Crystal	Case	Theory	Theoretical band gap [eV]	experimental value
orthorhombic CrB	uniaxially strained by -2% along [010]	r²SCAN+rVV10	0.00	unstrained CrB (orthorhombic, Bf type, Cmcm): band gap = 0 eV (metallic, no gap)